DFT results

[PBEsol] MgZn3W4O16 in P2, neutral Zn-on-W antisite (site 1 of 3), 24-atom cell, from the pure elements: E_form = 10.92 eV
[HSE06] monoclinic NaSr2LaS4 in P2/m, Va_S^× (next to 2 La, 1 Na and 3 Sr), 32-atom supercell, referenced to the pure elements (remark: doubtful: it includes the strain energy of another functional's geometry): E_form = 5.05 eV
[SevenNet-0 (machine-learned potential)] rhombohedral Ga3Al4P6As in R3m, Va_Ga^× (next to 3 As and 1 P), 56-atom supercell, referenced to the pure elements: E_form = 1.97 eV
[rev-vdW-DF2] monoclinic MgBi2 in C2/m, Bi_Mg^×, 36-site supercell, μ_Bi at the Bi-rich limit (remark: doubtful: it includes the strain energy of another functional's geometry): E_form = 0.81 eV
[r2SCAN] Sn4GeSi3 in Amm2, neutral F interstitial, 32-atom cell, from the pure elements: E_form = -2.33 eV
[HSE06] HfNbTi2O8 in Pmm2, neutral O vacancy (site 6 of 8), 24-atom cell, from the pure elements (remark: doubtful: it includes the strain energy of another functional's geometry): E_form = 5.87 eV
[r2SCAN+rVV10] hexagonal Rh5Pt in P-62m, Rh_Pt^×, 36-site supercell, μ_Rh at the Rh-rich limit (remark: doubtful: it includes the strain energy of another functional's geometry): E_form = 0.30 eV
[PBEsol] rhombohedral ZnSnO3 (zinc tin trioxide) in R32, Sn_i^×, 40-atom supercell, referenced to the pure elements: E_form = 5.11 eV
[HSE06] CaSb2F12, Va_F^× (site 5 of 6) in a sheet, 30-atom supercell, referenced to the pure elements (remark: doubtful: it includes the strain energy of another functional's geometry): E_form = 3.74 eV
[r2SCAN-L] tetragonal Sc9HfAl2 in P4/mmm, Va_Sc^× (site 1 of 4), 24-atom supercell, referenced to the pure elements (remark: doubtful: it includes the strain energy of another functional's geometry): E_form = 2.61 eV
[OFR2] TiWMoAl9 in Fmm2, neutral Al vacancy (next to 8 Al, 2 Mo and 2 Ti), 36-atom cell, from the pure elements (remark: doubtful: it includes the strain energy of another functional's geometry): E_form = 1.42 eV
[HSE06] trigonal Sc3Pt2Ag3 in P31m, Va_Ag^×, 24-atom supercell, referenced to the pure elements (remark: doubtful: it includes the strain energy of another functional's geometry): E_form = 1.22 eV
[HSE06] cubic Y3GaN in Pm-3m, Va_Y^×, 40-atom supercell, referenced to the pure elements (remark: doubtful: it includes the strain energy of another functional's geometry): E_form = 1.55 eV
[HSE06] cubic Ba4SrB3N6 in Im-3m, Va_N^×, 28-atom supercell, referenced to the pure elements (remark: doubtful: it includes the strain energy of another functional's geometry): E_form = 3.79 eV
[r2SCAN+SOC] In5Al3PSb7 in Pm, neutral In vacancy (site 4 of 5), 32-atom cell, from the pure elements (remark: doubtful: it includes the strain energy of another functional's geometry): E_form = 2.86 eV
[PET-OMAD-S (machine-learned potential)] monoclinic BaAg6In6 in C2/m, Va_In^× (site 2 of 3), 26-atom supercell, referenced to the pure elements: E_form = 1.17 eV
[HSE06] rhombohedral Sc4AuZnGa2 in R-3m, Va_Sc^× (next to 3 Au, 4 Ga and 1 Zn), 32-atom supercell, referenced to the pure elements (remark: doubtful: it includes the strain energy of another functional's geometry): E_form = 1.93 eV
[SevenNet-0 (machine-learned potential)] In4P2AsSb in Cm, neutral Cu interstitial, 32-atom cell, from the pure elements: E_form = 0.86 eV
[MACE-MPA-0 (machine-learned potential)] tetragonal CaPtZnAl2 in I4mm, Va_Al^×, 25-atom supercell, referenced to the pure elements: E_form = 1.61 eV
[LDA] Ge2STe in Cc, neutral Te vacancy, 32-atom cell, from the pure elements (remark: doubtful: it includes the strain energy of another functional's geometry): E_form = 2.14 eV
[HSE06] rhombohedral Ba3Cr2S6 in R-3c, Va_Cr^× (site 2 of 2), 44-atom supercell, referenced to the pure elements (remark: not the ground state; doubtful: it includes the strain energy of another functional's geometry): E_form = 6.97 eV
[PET-OMAD-S (machine-learned potential)] hexagonal Sc4GaC2Sb in P-6m2, Va_Sb^×, 32-atom supercell, referenced to the pure elements: E_form = 1.67 eV
[PBEsol] trigonal Sr3NbTi2O9 in P-3m1, Va_O^× (next to 2 Ti), 30-atom supercell, referenced to the pure elements: E_form = 6.10 eV
[PBEsol] tetragonal TaNb2Rh3 in P4/mmm, O_i^×, 24-atom supercell, referenced to the pure elements: E_form = -2.42 eV